Computed values

1. sodium copper niobium sulfide (NaCuNb<sub>2</sub>S<sub>4</sub>) in #166: a learned potential, on slabs that it relaxed and DFT didn't area fraction of the dominant facet family in the Wulff shape (MLIP-relaxed slabs, no DFT relaxation) 30 %, equilibrium morphology elongation (slabs optimised with an ML potential, not with DFT) 1, sphericity of the equilibrium crystal shape from slabs relaxed with a machine-learning potential rather than DFT 0.93